DFT results

Formula  Space group  Case  Functional  Electron affinity χ [eV]
Ga3N2P (010)  Cmc21  slab thickness = 8.8 Å  PBEsol+D3  3.79